DFT results

| Compound | Space group | System | Method | Remark | Result |
|---|---|---|---|---|---|
| AgCu2 | Immm, #71 | - | GGA-PBEsol | - | mean atomic volume 13.2 Å^3/atom |
| Hf2TiS3Se2Te | Cm, #8 | - | optB88-vdW | doubtful: it includes the strain energy of another functional's geometry | ΔEf -1.40 eV per atom |
| ZrCoNiSi2 | I-4m2, #119 | [001] axis strained uniaxially by -2% | GGA-PBEsol | - | frequency of the lowest Γ-point optical mode (negative values denote imaginary frequencies) 171.9 cm-1 |
| MgZn2Al3 | Cmmm, #65 | - | r²SCAN | without LO-TO splitting | maximum zone-center phonon frequency (no LO-TO splitting) 319 cm-1 |
| RuIr3O8 | R-3, #148 | - | GGA-PBEsol | - | bulk modulus B 324 GPa |
| SrYAgS2Se | Cmcm, #63 | - | GGA-PBEsol | - | mean atomic volume 23.4 Å^3/atom |
| CaInAl | P-62m | - | HSE06 | - | computed band gap 0.00 eV |
| Zn3Al2S5Se | R3, #146 | (0001) plane strained biaxially by -1.5% | r²SCAN | - | a-axis lattice constant 6.537 Å; cell parameter along the c axis 18.52 Å; calculated density 3.557 g/cm3; mean nearest-neighbor separation 2.294 Å; shortest S–X distance (X in the first shell) 2.259 Å; maximum distance from S to its first-shell neighbors 2.373 Å |